Computed values

When SrLaIr₄ (space group F4̄3m) is calculated with r²SCAN, the bulk over shear modulus is 3.92.
We ran r2SCAN+U on CaMn5O7 (space group P21/m) and found that its bulk over shear modulus is 2.35, its longitudinal sound speed is 6.45 km/s, its transverse sound speed is 3.36 km/s, its mean sound speed is 3.76 km/s, its Debye temperature is 500 K and its minimum lattice thermal conductivity is 1.5 W/(m K).
When Sr₂Ag₇Ga (space group P4̄m2) is calculated with r²SCAN, the bulk over shear modulus is 8.04, the transverse sound speed is 0.99 km/s and the Debye temperature is 118 K.
We ran r²SCAN on Ca₂Pd₃AgSn₄ (space group P4̄m2) and found that its bulk over shear modulus is 6.63.
We ran r²SCAN on Y4RhIr3 (space group P4/mmm) (remark: metallic, and in good metals electrons carry most of the heat) and found that its bulk over shear modulus is 2.97, its longitudinal sound speed is 4.22 km/s, its transverse sound speed is 2.03 km/s, its mean sound speed is 2.29 km/s, its Debye temperature is 251 K and its minimum lattice thermal conductivity is 0.63 W/(m K).